First-principles data

formula  symmetry  system  functional  result
Zr3Pd5  P4/mmm  [110] axis strained uniaxially by +2.25%  DFT-r2SCAN  density of states within about 0.2 eV of the Fermi level 0.496 states/eV per atom; energy relative to the unstrained cell 5.541 meV/atom; uniaxial stress, positive in tension 4.490 GPa
Cu5AgP  P4/mmm  +4.5% shear strain between [110] and [001]  DFT-PBEsol  density of states within about 0.2 eV of the Fermi level 0.342 states/eV per atom; energy relative to the unstrained cell 3.509 meV/atom; shear stress 1.952 GPa
Co2CuAl  P4/mmm  -  PBEsol+SOC  density of states within about 0.2 eV of the Fermi level 1.160 states/eV per atom; largest spin moment on one atom 0.953 μB; largest orbital moment on one atom, in size 0.060 μB
IrNi7  Fm-3m  [001] axis strained uniaxially by +3%  DFT (LDA)  density of states within about 0.2 eV of the Fermi level 1.896 states/eV per atom; spin polarisation near the Fermi level -41.84 %; largest spin moment on one atom 0.724 μB
Ti3Si  Fm-3m  -  optB86b-vdW  density of states within about 0.2 eV of the Fermi level 1.077 states/eV per atom; mean Fermi velocity 2.048 10⁵ m/s; spin polarisation near the Fermi level -32.10 %; shear modulus (Hill average) 36.60 GPa; Young's modulus (Hill average) 100.8 GPa; elastic constant C11 154.4 GPa
Co4Pd  R-3m  no spin  DFT-r2SCAN  density of states within about 0.2 eV of the Fermi level 2.160 states/eV per atom
YAl2Ga6  P6/mmm  -  DFT-r2SCAN  density of states within about 0.2 eV of the Fermi level 0.329 states/eV per atom
Ta2Mo5  R-3m  -  DFT-PBEsol  density of states within about 0.2 eV of the Fermi level 0.464 states/eV per atom